Calculated properties

r2SCAN+rVV10 gives the tetragonal ZrSiS(001)/α-W(100) interface a work of separation W_sep of 2.59 J/m^2, a shortest interatomic distance across the interface of 2.33 Å and a work function difference (film minus the substrate) of 0.45 eV.
r2SCAN+rVV10 predicts that the orthorhombic TiGe2(010)/rock-salt NdN(100) interface (remark: this method failed a lab check: work of separation) has a work of separation W_sep of 1.21 J/m^2.